* ferroelectric o-phase (Pca21) Hf0.5Zr0.5O2 (001) layer between two grounded Ti-terminated TiN (111) contacts, 8 cation planes thick, ordered alloy, rock-salt TiN strained to fit the film, abrupt single-domain model, polarization counted from cubic fluorite, with Nb in place of all the outermost cations and 1/2 O added for each outermost cation at its top interface, polarized away from the top interface: PBEsol on r2SCAN+rVV10 geometries (remark: not checked against measurements; the film became distorted at an interface; the reference film became distorted at an interface) change in the top electron barrier on going from the stoichiometric to the off-stoichiometric interface 0.65 eV
* (001)-oriented polar orthorhombic HfO2 (space group Pca2_1) between short-circuited (110)-oriented tungsten electrodes, 8 cation planes thick, bcc W strained to fit the film, abrupt single-domain model, polarization counted from cubic fluorite, with 1/2 O removed for each outermost cation at its top interface, polarized away from the top interface: LDA on r2SCAN+rVV10 geometries (remark: not checked against measurements) change in the top electron barrier on going from the stoichiometric to the off-stoichiometric interface -0.03 eV
* (001)-oriented polar orthorhombic Hf0.5Zr0.5O2 (space group Pca2_1) between short-circuited (110)-oriented molybdenum electrodes, 8 cation planes thick, ordered alloy, bcc Mo strained to fit the film, abrupt single-domain model, polarization counted from cubic fluorite, with Nb in place of all the outermost cations and 1/2 O added for each outermost cation at its top interface, polarized away from the top interface: RPBE on r2SCAN+rVV10 geometries (remark: not checked against measurements) change in the top electron barrier on going from the stoichiometric to the off-stoichiometric interface 0.50 eV
* a shorted capacitor of polar (Pca21) Hf0.5Zr0.5O2 (001) between RuAl(110) electrodes, 8 cation planes thick, ordered alloy, CsCl-type RuAl strained to fit the film, abrupt single-domain model, polarization counted from cubic fluorite, with 1/2 O removed and 1/2 F added for each outermost cation at its top interface, polarized toward the top interface: LDA on r2SCAN+rVV10 geometries (remark: not checked against measurements) change in the top electron barrier on going from the stoichiometric to the off-stoichiometric interface 0.52 eV
* tetragonal (P4mm) PbTiO3(001) sandwiched between RuO2-terminated SrRuO3(001) electrodes under short-circuit conditions, 17 cation planes thick, ending in PbO, cubic perovskite SrRuO3 strained to fit the film, abrupt single-domain model, with La in place of all the outermost cations at its top interface, polarized away from the top interface: PBEsol on r2SCAN+rVV10 geometries (remark: not checked against measurements; sensitive to spin; carriers spilled into the film in r2SCAN+rVV10, so barriers and fields reflect a pinned band edge, not the interface; a band edge is near the Fermi level in r2SCAN+rVV10, so carriers may spill into the film in the reference capacitor) change in the top electron barrier on going from the stoichiometric to the off-stoichiometric interface -0.54 eV
* (001)-oriented polar orthorhombic Hf0.5Zr0.5O2 (space group Pca2_1) between short-circuited (110)-oriented tungsten electrodes, 8 cation planes thick, ordered alloy, bcc W strained to fit the film, abrupt single-domain model, polarization counted from cubic fluorite, with Hf in place of all the outermost cations at its top interface, polarized away from the top interface: RPBE on r2SCAN+rVV10 geometries (remark: not checked against measurements) change in the top electron barrier on going from the stoichiometric to the off-stoichiometric interface -0.07 eV
* MFM capacitor at 0 V (ferroelectric: Pca21 Hf0.5Zr0.5O2 (001), both electrodes: Si-terminated CoSi2 (001)), 8 cation planes thick, ordered alloy, fluorite-type CoSi2 strained to fit the film, abrupt single-domain model, polarization counted from cubic fluorite, with 1/2 F added for each outermost cation at its top interface, polarized away from the top interface: LDA on r2SCAN+rVV10 geometries (remark: not checked against measurements; the electrode is strained by up to 5.1%; an electrode reconstructed) change in the top electron barrier on going from the stoichiometric to the off-stoichiometric interface -0.01 eV
* parallel-plate capacitor of wurtzite-type Al0.67Sc0.33N(0001) with both W(110) plates grounded, 8 cation planes thick, ordered alloy with zigzag chains of the rarer cation, bcc W strained to fit the film, abrupt single-domain model, with 2/3 N added for each outermost cation at its top interface, polarized away from the top interface: r2SCAN+rVV10 (remark: not checked against measurements; an electrode reconstructed) change in the top electron barrier on going from the stoichiometric to the off-stoichiometric interface 0.92 eV
* (111)-oriented polar orthorhombic ZrO2 (space group Pca2_1) between short-circuited (0001)-oriented ruthenium electrodes, 6 cation planes thick, hcp Ru strained to fit the film, abrupt single-domain model, polarization counted from cubic fluorite, with 1/2 H added for each outermost cation at its top interface, polarized away from the top interface: r2SCAN+rVV10 (remark: not checked against measurements) change in the top electron barrier on going from the stoichiometric to the off-stoichiometric interface 0.10 eV
* ferroelectric orthorhombic (Pca2_1) Hf0.5Zr0.5O2(111) sandwiched between short-circuited Pt(111) electrodes, 6 cation planes thick, ordered alloy, fcc Pt strained to fit the film, abrupt single-domain model, polarization counted from cubic fluorite, with Y in place of all the outermost cations and 1/2 O removed for each outermost cation at its top interface, polarized toward the top interface: PBEsol on r2SCAN+rVV10 geometries (remark: not checked against measurements; an electrode reconstructed; an electrode reconstructed in the reference capacitor) change in the top electron barrier on going from the stoichiometric to the off-stoichiometric interface 0.30 eV
* slab of hexagonal wurtzite AlN(0001) in contact on both sides with the (0001) surface of short-circuited ruthenium electrodes, 8 cation planes thick, hcp Ru strained to fit the film, abrupt single-domain model, with 1 N added for each outermost cation at its top interface, polarized away from the top interface: LDA on r2SCAN+rVV10 geometries (remark: not checked against measurements; sensitive to the k-mesh in the reference capacitor) change in the top electron barrier on going from the stoichiometric to the off-stoichiometric interface 0.25 eV
* (111)-oriented polar orthorhombic HfO2 (space group Pca2_1) between short-circuited (0001)-oriented ruthenium electrodes, 6 cation planes thick, hcp Ru strained to fit the film, abrupt single-domain model, polarization counted from cubic fluorite, with 1/2 O added and 1/2 H added for each outermost cation at its top interface, polarized toward the top interface: TASK on r2SCAN+rVV10 geometries (remark: not checked against measurements) change in the top electron barrier on going from the stoichiometric to the off-stoichiometric interface 0.12 eV
* ferroelectric o-phase (Pca21) Hf0.5Zr0.5O2 (001) layer between two grounded Ta-terminated TaN (111) contacts, 8 cation planes thick, ordered alloy, rock-salt TaN strained to fit the film, abrupt single-domain model, polarization counted from cubic fluorite, with 1/2 O removed and 1/2 N added for each outermost cation at its top interface, polarized toward the top interface: PBEsol on r2SCAN+rVV10 geometries (remark: not checked against measurements; an electrode reconstructed; a band edge is near the Fermi level in r2SCAN+rVV10, so carriers may spill into the film; electrons in the film probably pin an interface's barrier; an electrode reconstructed in the reference capacitor) change in the top electron barrier on going from the stoichiometric to the off-stoichiometric interface -1.40 eV
* wurtzite-type Al0.67Sc0.33N(0001) capacitor with Ti-terminated TiN(111) electrodes at zero bias, 8 cation planes thick, ordered alloy with zigzag chains of the rarer cation, rock-salt TiN strained to fit the film, single domain, with Y in place of all the outermost cations at its top interface, polarized away from the top interface: TASK on r2SCAN+rVV10 geometries (remark: not checked against measurements; the electrode is strained by up to 5.6%; carriers spilled into the film in r2SCAN+rVV10, so barriers and fields reflect a pinned band edge, not the interface) change in the top electron barrier on going from the stoichiometric to the off-stoichiometric interface -1.73 eV
* parallel-plate capacitor of wurtzite-type Al0.67Sc0.33N(0001) with both Pt(111) plates grounded, 8 cation planes thick, ordered alloy with zigzag chains of the rarer cation, fcc Pt strained to fit the film, single domain, with In in place of all the outermost cations at its top interface, polarized toward the top interface: r2SCAN+rVV10 (remark: not checked against measurements; a band edge is near the Fermi level in r2SCAN+rVV10, so carriers may spill into the film) change in the top electron barrier on going from the stoichiometric to the off-stoichiometric interface 1.14 eV
* (001)-oriented polar orthorhombic ZrO2 (space group Pca2_1) between short-circuited (110)-oriented molybdenum electrodes, 8 cation planes thick, bcc Mo strained to fit the film, abrupt single-domain model, polarization counted from cubic fluorite, with 1/2 O added for each outermost cation at its top interface, polarized away from the top interface: RPBE on r2SCAN+rVV10 geometries (remark: not checked against measurements) change in the top electron barrier on going from the stoichiometric to the off-stoichiometric interface -0.14 eV
* wurtzite-type AlN(0001) capacitor with Ti-terminated TiN(111) electrodes at zero bias, 8 cation planes thick, rock-salt TiN strained to fit the film, abrupt single-domain model, with 2/3 N added for each outermost cation at its top interface, polarized away from the top interface: PBEsol on r2SCAN+rVV10 geometries (remark: not checked against measurements; an electrode reconstructed; sensitive to spin in the reference capacitor) change in the top electron barrier on going from the stoichiometric to the off-stoichiometric interface 0.85 eV
* a shorted capacitor of polar (Pca21) Hf0.5Zr0.5O2 (111) between Rh(111) electrodes, 6 cation planes thick, ordered alloy, fcc Rh strained to fit the film, abrupt single-domain model, polarization counted from cubic fluorite, with 1/2 O removed and 1/2 F added for each outermost cation at its top interface, polarized away from the top interface: PBEsol on r2SCAN+rVV10 geometries (remark: not checked against measurements) change in the top electron barrier on going from the stoichiometric to the off-stoichiometric interface -0.28 eV